DFT results

When Tl(0001) on ThO2(111) (fluorite structure) is calculated with r²SCAN+rVV10, the spacing is 2.78 Å.

We ran r²SCAN+rVV10 on Ta(110) on Li-ended LiAlO2(101) (γ-LiAlO2 structure) and found that its spacing is 1.95 Å.

When Sb(0001) on HfO2(−111) (baddeleyite structure) is calculated with r²SCAN+rVV10, the spacing is 2.04 Å.

We ran r²SCAN+rVV10 on the CuAu(101)/MgGa2O4(001) interface and found that its spacing is 2.94 Å.

We ran r²SCAN+rVV10 on the K(110)/BeO(11−20) interface and found that its spacing is 2.93 Å.

When the Ag(111)/Zr-terminated SrZrO3(010) interface is calculated with r²SCAN+rVV10, the spacing is 2.44 Å.

When the Au(111)/SrO-terminated SrTiO3(001) interface is calculated with r²SCAN+rVV10, the spacing is 2.75 Å.

We ran r²SCAN+rVV10 on the Ag(111)/La2SiO5(−101) interface and found that its spacing is 2.16 Å.

When the Tl(0001)/LaGaO3(120) interface is calculated with r²SCAN+rVV10, the spacing is 2.17 Å.

We ran r²SCAN+rVV10 on the RuAl(110)/ZrO2-terminated BaZrO3(001) interface and found that its spacing is 2.17 Å.

We ran r²SCAN+rVV10 on W(110) on C(0001) (graphite structure) and found that its spacing is 2.17 Å.

We ran r²SCAN+rVV10 on the Ru(0001)/baddeleyite-type HfO2(001) interface and found that its spacing is 1.76 Å.